Calculations on orthorhombic La3CeCu2O8 (Amm2, No. 38) with PBEsol yield a mean nearest-neighbour (NN) distance of cerium for a coordination number of 4 of 2.257 Å.
With r²SCAN, we obtain for hexagonal Zr5Pb3Se (P6_3/mcm, No. 193) a unit cell dimension a of 8.713 Å and a c-axis lattice parameter of 6.121 Å.